{"compound": "Bi_Mo in free-standing monolayer 2H-MoTe2", "method": "r2SCAN+rVV10 with spin–orbit coupling", "remark": "such values missed their lab check", "trap level Et − Ev (-1/-2) [eV]": 1.28, "trap depth Ec − Et (-1/-2) [eV]": -0.25, "charge-state transition energy E(-1/-2) on the absolute vacuum scale [eV]": -3.66}
{"compound": "HCl/a-InGaZnO4 (coverage 12.0 nm⁻², clean starting surface)", "system": "removal of one surface atom as GaCl3(g), A = 1.16 nm² per surface cell", "method": "HSE06//r2SCAN+rVV10", "remark": "not checked against measurements; a rebuilt layer, which a real surface needn't reach; an upper bound; one patch of a glass that a learned potential made", "energy cost of removal at the easiest site found, with any ligands abstracted from the surface [eV]": 2.26}